formula & symmetry & system & method & remark & highest power factor over relaxation time (300 K) [×10¹⁰ W/(m K² s)] & highest power factor over relaxation time (600 K) [×10¹⁰ W/(m K² s)] & highest power factor over relaxation time (900 K) [×10¹⁰ W/(m K² s)] \\
\hline
rhombohedral CsBrF$_6$ & R$\bar{3}$ & p-type carriers & r²SCAN with spin–orbit coupling & The holes are so heavy that they may hop rather than move in bands, which the calculation assumes & 8.3 & 6.3 & 4.8 \\